DFT results

We ran r2SCAN+rVV10 with HSE06 band edges on a film of cubic RuAl(110) on orthorhombic GdAlO3(100) (remark: this method failed a lab check: a barrier's change between two metals on one substrate; 4f levels left out) and found that its n-SBH is 2.75 eV and its p-SBH is 4.09 eV. We ran r2SCAN+rVV10 with HSE06 band edges on a film of hexagonal Ru(0001) on rhombohedral RbLuS2(0001) (remark: this method failed a lab check: a barrier's change between two metals on one substrate) and found that its n-SBH is 3.01 eV and its p-SBH is 0.22 eV.